monoclinic Pd2Pt3Te (palladium platinum telluride) in #12 / GGA-PBEsol (remark: doubtful: the cell and its end members may not have kept one structure) / excess enthalpy over a mechanical mixture of C2/m Pd5Te and C2/m Pt5Te -38.81 meV atom⁻¹